Simulation summary

| Crystal | Symmetry | Case | Functional | Remark | Result |
|---|---|---|---|---|---|
| silicon carbide (SiC) | F-43m, #216 | substitutional Fe on the Si site at the C-core 90° Shockley partial, Burgers vector 1/6⟨112⟩, line along ⟨110⟩, glide plane (111), core structure: glide set, with the double-period reconstruction, one defect per 12.3 Å of line | HSE06 on r2SCAN geometries | not checked against measurements | most stable charge state (at the core, Fermi level at mid-gap) 0.00 e; most stable charge state (in the bulk, Fermi level at mid-gap) -1 e; transition level above the bulk valence band (0/-1, at the core) 1.64 eV; transition level above the bulk valence band (+2/+1, in the bulk) 0.12 eV; transition level above the bulk valence band (+1/0, in the bulk) 0.57 eV; transition level above the bulk valence band (0/-1, in the bulk) 0.97 eV |
| silicon (Si) | Fd-3m, #227 | interstitial La at the full screw dislocation core, Burgers vector 1/2⟨110⟩, line along ⟨110⟩, core structure: glide set, reconstructed with a double period, one defect per 15.4 Å of line | HSE06 on r2SCAN geometries | not checked against measurements | most stable charge state (at the core, Fermi level at mid-gap) 1 e; most stable charge state (in the bulk, Fermi level at mid-gap) 1 e; transition level above the bulk valence band (+1/0, at the core) 0.72 eV; transition level above the bulk valence band (+3/+1, in the bulk) 0.13 eV; transition level above the bulk valence band (+1/0, in the bulk) 0.67 eV; transition level above the bulk valence band (0/-1, in the bulk) 1.00 eV |